Calculated properties

ZrO2 in P42/nmc, interstitial Ru | r2SCAN with HSE06 band edges (remark: a lower state may be missing) | E_ZPL (electron capture, initial charge +3): 3.45 eV | lattice relaxation energy for electron capture by the +3 charge state: 0.91 eV | mean phonon energy ħω for electron capture at q = +3: 67 meV | lower-bound Huang-Rhys factor for capture of an electron by the defect with charge +3: 13.7 | classical electron capture barrier ΔEb (initial charge +3): 1.77 eV | spectral width of the emission at T = 300 K (e⁻ capture, initial q = +3): 0.63 eV
cubic diamond (carbon), substitutional bromine dopant | HSE06 | zero-phonon transition energy for hole capture by the q = 0 defect: 3.02 eV | reorganization energy for hole capture by the q = 0 defect: 0.61 eV | average vibrational quantum for hole capture by a center of charge 0: 75 meV | HR factor S, lower limit (h⁺ capture, charge state 0): 8.2 | classical barrier ΔEb for non-radiative hole capture in the 0 charge state: 2.36 eV | peak emission energy Eem for hole capture at charge 0 (if radiative): 2.41 eV
aluminum arsenide, chromium at an interstitial site | DD-RSH-CAM (remark: a lower state may be missing; a charge may not be stable; this method missed its lab check on levels) | E_ZPL (electron capture, initial charge +2): 2.05 eV | lattice relaxation energy for electron capture by the +2 charge state: 0.21 eV | mean phonon energy ħω for electron capture at q = +2: 41 meV | lower-bound Huang-Rhys factor for capture of an electron by the defect with charge +2: 5.1 | classical electron capture barrier ΔEb (initial charge +2): 4.08 eV | luminescence peak if a centre of charge +2 captures an electron radiatively: 1.85 eV
CuAu-ordered GaAlAs2 in P-4m2, Ti on Al's site, an ordered alloy | HSE06 (remark: this method missed its lab check on levels) | E_ZPL (electron capture, initial charge +1): 1.37 eV | lattice relaxation energy for electron capture by the +1 charge state: 0.13 eV | mean phonon energy ħω for electron capture at q = +1: 30 meV | lower-bound Huang-Rhys factor for capture of an electron by the defect with charge +1: 4.4 | classical electron capture barrier ΔEb (initial charge +1): 2.95 eV | luminescence peak if a centre of charge +1 captures an electron radiatively: 1.24 eV